Simulation summary

Crystal & Case & Functional & Remark & Binding energy (positive if bound) relative to interstitial H 7.2 Å into the 4H-SiC (Fermi level at the VBM of 4H-SiC) [eV] & Binding energy (positive if bound) relative to interstitial H 7.2 Å into the 4H-SiC (Fermi level at mid-gap of 4H-SiC) [eV] & Binding energy (positive if bound) relative to interstitial H 7.2 Å into the 4H-SiC (Fermi level at the CBM of 4H-SiC) [eV] \\
\hline
extra H atom at the dangling bond of a C atom bound to three Si atoms near the interface in model 2 of SiO2 on the (0001) and (000-1) faces of 4H-SiC & 0.9 Å inside 4H-SiC from interface 2, SiO2/4H-SiC on the (000-1) C face & HSE06 & one site in one model; a lower structure may be missing; this method missed its lab check & 2.79 & 4.36 & 2.06 \\